Ba₂GaNbO₆ (Fm-3m, cubic) | AK13 (remark: doubtful) | conduction-band effective mass 2.14 mₑ
CuAl (P4/mmm, tetragonal) | GGA-PBEsol | min. optical phonon freq. at Γ (imag. as negative) 236.0 cm⁻¹
3R-tantalum(IV) sulfide, uniaxial [0001] strain of -3% | HSE06+D3(BJ) | density of states within about 0.2 eV of the Fermi energy 0.586 states/eV per atom | Fermi velocity averaged over the Fermi surface 3.540 10⁵ m/s | E_strained − E_unstrained 4.822 meV/atom | uniaxial stress (tension positive) -2.942 GPa
MgFeNi₂C (P4/mmm, tetragonal), uniaxial [100] strain of -1% | r²SCAN (remark: doubtful) | E_strained − E_unstrained 0.883 meV/atom | uniaxial stress (tension positive) -2.708 GPa
Ba₂HfZrO₆ (P4/mmm, tetragonal) | PET-OMat-S (machine-learned potential) | volume per atom 15.0 A^3/atom
Sr₂La₄Pd₃Pt₃ (I4/mmm, tetragonal) | GGA-PBEsol | volume per atom 24.0 A^3/atom
InScCu₄ (F-43m, cubic) | HSE | min. optical phonon freq. at Γ (imag. as negative) 101.2 cm⁻¹
SnGe4C (I-4m2), at 2 GPa | PET-OMat-S (machine-learned potential) (remark: without LO-TO splitting) | highest optical phonon frequency at Γ 475 cm⁻¹